Simulation summary

Compound & System & Functional & Remark & Log10 of the rate constant of molecular desorption in s⁻¹ (150 °C) \\
\hline
amorphous HfO$_2$ with 6.7×10¹⁴ OH/cm² & tetrakis(dimethylamido)hafnium adsorbed on a full inhibitor layer of isopropanol (bound by iPrOH + OH* → C3H7O* + H2O; 5.0 per nm²), less one molecule per cell,, 1.19 nm² of surface per supercell & transition-state theory on r2SCAN+rVV10 & not checked against measurements; one patch of a glass that a learned potential made; with estimated vibrations & 11.8 \\